Q: What does GGA-PBEsol give for ZnAu₃V₂ (P4/mmm) (fixed V₂Pt₃Zn cell)?
A: The electronic DOS in a window of about ±0.2 eV centered on the Fermi energy is 0.923 states/eV per atom.

Q: What does r2SCAN+rVV10 give for Sc2ZrTiCo4 (P4/mmm) (remark: doubtful)?
A: The electronic DOS in a window of about ±0.2 eV centered on the Fermi energy is 0.385 states/eV per atom, the spin polarisation in the vicinity of the Fermi level is 58.45 % and the highest spin moment of any atom is 1.254 μB.

Q: What does GGA-PBEsol give for Mn₂LaBaS₅ (P4/mmm) (biaxial ε∥ = -0.75%, (001) plane)?
A: The electronic DOS in a window of about ±0.2 eV centered on the Fermi energy is 0.380 states/eV per atom, the spin polarisation in the vicinity of the Fermi level is -8.37 %, the highest spin moment of any atom is 3.650 μB, the spin-orbit-induced magnetic anisotropy energy (positive for an easy axis) is 0.013 meV per atom, the Ku is 0.101 MJ/m³ and the M_orb for the most magnetic atomic species is 0.003 μB.

Task: estimate the LDA result for hcp Hf (P63/mmc).
Answer: electronic DOS in a window of about ±0.2 eV centered on the Fermi energy 0.842 states/eV per atom and average Fermi velocity 3.390 10⁵ m/s

Task: estimate the GGA-PBEsol result for FeV₃Nb₂ (R3̄m) (biaxial ε∥ = -0.8%, (0001) plane).
Answer: electronic DOS in a window of about ±0.2 eV centered on the Fermi energy 0.957 states/eV per atom, elastic strain energy 1.684 meV per atom and average in-plane stress (σxx + σyy)/2 (tensile > 0) -2.248 GPa

Task: estimate the r²SCAN result for ZrNbCrC (P-6m2).
Answer: electronic DOS in a window of about ±0.2 eV centered on the Fermi energy 0.739 states/eV per atom, spin polarisation in the vicinity of the Fermi level -2.64 % and highest spin moment of any atom 2.228 μB

Q: What does GGA-PBEsol give for CuCdO₂ (I4̄2d)?
A: The electronic DOS in a window of about ±0.2 eV centered on the Fermi energy is 0.510 states/eV per atom, the spin polarisation in the vicinity of the Fermi level is -45.14 % and the highest spin moment of any atom is 0.550 μB.

Q: What does r2SCAN+rVV10 give for CoZrHf₂ (Cmc2₁) (uniaxial [100] strain of -1.6%)?
A: The electronic DOS in a window of about ±0.2 eV centered on the Fermi energy is 1.139 states/eV per atom.